r²SCAN run on Mn₅Al (Cmmm) finished: logarithmic volume derivative of the magnetic moment = 0.98, bulk modulus under hydrostatic loading = 73.0 GPa
r²SCAN run on Li₂HgAlF₈ (Cmmm) finished: hole effective mass along [100] = 0.54 m0, m_h* (∥ c) = 8.7 m0, hole eff. mass (b direction) = 22 m0
r²SCAN+rVV10 run on C₁₂H₁₄N₄O₃ (P1̄) finished: K_0 = 12 GPa
r²SCAN run on Sc₂Mn₃Ni (P6₃/mmc) finished: N_3d(E_F) of Sc in states/(eV·Sc atom) = 0.91, N_3d(E_F) of Mn in states/(eV·Mn atom) = 0.59, N_3d(E_F) of Ni in states/(eV·Ni atom) = 0.35
r²SCAN run on CaAgGa₂ (Pnma) finished: 450 nm reflectance = 61 %, 550 nm reflectance = 58 %, 633 nm reflectance = 53 %, 650 nm reflectance = 53 %
r²SCAN run on CdGeO3 ilmenite (R-3) finished: ∂E_g/∂p = 43.9 meV/GPa, calculated V(dE_g/dV) = -7.57 eV, calculated hydrostatic deformation potential of the lowest direct gap (dE/d ln V) = -7.50 eV, bulk modulus under hydrostatic loading = 173 GPa
r²SCAN with spin–orbit coupling run on Sr₃ZrTi₂O₉ (C2/m) finished: spin-splitting energy ΔE (VB) = 0.00 meV, valence-band spin-splitting constant = 0.00 eV Å, SOC-induced conduction-band spin splitting = 0.00 meV, k-linear conduction-band spin-splitting coefficient = 0.00 eV Å
r²SCAN run on Ti₃Fe₂Rh (P4/mmm) finished: elastic stiffness constant C11 = 298 GPa, elastic stiffness constant C12 = 88.7 GPa, elastic stiffness constant C13 = 91.2 GPa, elastic stiffness constant C33 = 271 GPa, elastic stiffness constant C44 = 70.7 GPa, elastic stiffness constant C66 = 73.1 GPa
r²SCAN+rVV10 run on Cs₄Sc₆CCl₁₃ (I4₁/amd) finished: N_3d(E_F) of Sc in states/(eV·Sc atom) = 1.01, N_2p(E_F) of C in states/(eV·C atom) = 0.003, N_3p(E_F) of Cl in states/(eV·Cl atom) = 0.016
r²SCAN+rVV10 run on Tl₂CdSnCl₆ (R3̄) finished: volume per atom = 29 Å^3/atom
r²SCAN+rVV10 shifted to the HSE06 gap run on Ba₂BrCl₃ (P4̄m2) finished: refractive index extrapolated to infinite wavelength = 1.72, electronic contribution to the dielectric constant = 2.96, optical constant n at 589 nm = 1.74, Δn (long-wavelength limit) = 0.001, birefringence Δn at 589 nm = 0.001, constringence = 44
r²SCAN run on Ni10ZnP3 (P-3m1) finished: shear modulus of elasticity = 65.8 GPa, Young's modulus = 179 GPa, Poisson's ratio ν = 0.36, D_calc = 8.06 g/cm3, bulk modulus under hydrostatic loading = 210 GPa, Ranganathan–Ostoja-Starzewski anisotropy index = 0.08
r²SCAN+rVV10 run on C3H6N4O5 (P21/c) finished: ΔE(VB1–VB2) = 0.00 eV
r²SCAN run on EuCu6P2 (P4/mmm) finished: average interband ε₂ between 800 and 2500 nm = 32
r²SCAN run on La₃Ga₃Al₂ (Cmcm) finished: L* = 76, CIELAB a* = 0.00, CIE 1976 b* coordinate = 1, C* value in CIELAB color space = 1
r²SCAN run on W₂Mo₁₃ (P1̄) finished: N_5d(E_F) of W in states/(eV·W atom) = 0.39, N_4d(E_F) of Mo in states/(eV·Mo atom) = 0.47
r²SCAN run on Ni₂MnGa (I4/mmm) finished: ρλ product along the least favorable axis = 12.5 ×10⁻¹⁶ Ω m², spin polarization of the current = 60 %
r²SCAN run on ScMn₆AlGe₅ (P6̄m2) finished: largest sphere-integrated spin magnetisation = 3.05 μ_B, energy of the lowest competing magnetic order relative to the lowest altermagnetic order = -56 meV per magnetic atom
r²SCAN run on Pd₉Au₂Zn (P4/mmm) finished: ρλ product along the least favorable axis = 9.31 ×10⁻¹⁶ Ω m²
r²SCAN run on Ca₂N (Fd3̄m) finished: real part of the dielectric constant at a wavelength of 633 nm = 4.6, imaginary part of the dielectric function at 633 nm = 0.74
r²SCAN run on Zr₁₁Sb₁₈ (I4̄2d) finished: Fermi-level DOS including spin-orbit effects = 0.30 per eV per atom
r²SCAN+rVV10 run on Ca₃YTe₄ (Cmmm) finished: shear modulus of elasticity = 29.9 GPa, Young's modulus = 74.2 GPa, Poisson's ratio ν = 0.24, D_calc = 4.84 g/cm3, bulk modulus under hydrostatic loading = 47.6 GPa, Ranganathan–Ostoja-Starzewski anisotropy index = 1.1
r²SCAN+rVV10 run on PdSeBr2 (P-1) finished: in-plane m_e* = 0.71 m0, density-of-states mass of conduction electrons = 1.1 m0, conduction-band effective DOS at 300 K = 3e+19 cm^-3, energy separation between the two lowest conduction bands = 0.01 eV, effective hole mass = 1.3 m0, in-plane effective mass of holes = 1.5 m0
r²SCAN+U shifted to the HSE06 gap run on ScWF₆ (R3̄) finished: refractive index extrapolated to infinite wavelength = 1.57, electronic contribution to the dielectric constant = 2.47, optical constant n at 589 nm = 1.60, Δn (long-wavelength limit) = 0.011, birefringence Δn at 589 nm = 0.014, constringence = 24